First-principles data

Crystal	Space group	Case	Theory	Remark	Result
Hf$_{6}$RuGa$_{2}$	P$\bar{6}$2m	-	r2SCAN+SOC	-	density of states within about 0.4 eV of the Fermi level 0.901 states/eV per atom
HfPdCuGa (110) surface	F$\bar{4}$3m	slab thickness = 8.8 Å	PBEsol	-	density of states within about 0.2 eV of the Fermi level 0.631 states/eV per atom
HfZrTa$_{2}$Ge$_{2}$	I4mm	substitutional Nb impurity at the Ta site (Nb$_{Ta}$), site fraction 1/10	r2SCAN	-	density of states within about 0.4 eV of the Fermi level 0.445 states/eV per atom
Ti2Ir2SiGe	P-6m2	-	RPA@r2SCAN	doubtful: the cell and its end members may not have kept one structure	energy of mixing from TiIrGe and TiIrSi in the P-6m2 structure 1.480 meV/atom
CaGa$_{4}$ (010) surface	C2/m	slab thickness = 12.1 Å	PBEsol	-	surface energy 0.99 J/m²
MoB	I41/amd	(100) surface, 7.8 Å film	r2SCAN+SOC	-	work function 4.36 eV
AgSn$_{2}$Bi (001) surface	Cmcm	slab thickness = 8.5 Å	LDA	-	density of states within about 0.2 eV of the Fermi level 0.557 states/eV per atom
CaYAuSn	F-43m	(110) surface, 7.8 Å film	r2SCAN+SOC	doubtful	density of states within about 0.2 eV of the Fermi level 0.338 states/eV per atom
PdIn	-	(001)-cut slab, around 10 Å in thickness	HSE06	-	theoretical band gap 0.00 eV
InGaAs2	I-42d	(110) surface, 12.5 Å film	HSEsol	-	ionization energy 5.31 eV
V$_{12}$AuSi$_{3}$	Pmmm	substitutional Fe impurity at the vanadium site (Fe$_{V}$) (site 4 of 5), site fraction 1/24	MACE-MPA-0 (machine-learned potential)	-	substitution energy 0.18 eV
Np$_{2}$TaRh$_{9}$	P$\bar{3}$m1	-	HSE06	doubtful	volume 15.6 Å³ per atom